First-principles data

Q: What does Boltzmann equation in r²SCAN, with In's mass set to 27 give for chalcopyrite lithium indium telluride (I-42d, No. 122) (temperature: 300, mass of: In, mass: 27.0)?
A: The share of the lattice thermal conductivity that is tunnelling between modes at 300 K by the Boltzmann equation in r2SCAN, with one element's mass changed is 2.03 %, the share of the heat-carrying phonons' scattering that is by four-phonon collisions at 300 K by the Boltzmann equation in r2SCAN, with one element's mass changed is 16.7 %, the free path beyond which half of the heat is carried at 300 K by the Boltzmann equation in r2SCAN, with one element's mass changed is 86.1 nm, the lattice thermal conductivity along a at 300 K by the Boltzmann equation in r2SCAN, with one element's mass changed is 4.44 W/(m K), the lattice thermal conductivity along b at 300 K by the Boltzmann equation in r2SCAN, with one element's mass changed is 4.44 W/(m K) and the lattice thermal conductivity along c at 300 K by the Boltzmann equation in r2SCAN, with one element's mass changed is 6.08 W/(m K).

Task: estimate the r²SCAN+U, with HSE06's ε∞ result for Cu2Sc2O5 (Pna2_1, No. 33).
Answer: static dielectric constant 14.7

Q: What does r²SCAN give for double perovskite LiLa2TaO6?
A: The bulk modulus is 103 GPa.

Q: What does HSE06, with r²SCAN's spin-orbit correction give for GeBrF (Pnma, No. 62)?
A: The calculated band gap in the photodiode is 3.91 eV.

Task: estimate the r²SCAN result for Pt5Sn (C2/m) (no spin).
Answer: density 18.95 g/cm³, cohesive energy 5.50 eV/atom and states at Fermi level 0.633 per eV per atom

Task: estimate the linear response in r²SCAN result for Cu7Ge3 (C2/m, No. 12).
Answer: electron-phonon coupling λ 0.39

Q: What does r²SCAN+rVV10 give for ordered ZnSe0.2S0.8 (I-4, No. 82)?
A: The bulk modulus is 78 GPa.

Task: estimate the r²SCAN result for BaNi2Cu3 (Cmcm, No. 63).
Answer: volume 16.5 Å³ per atom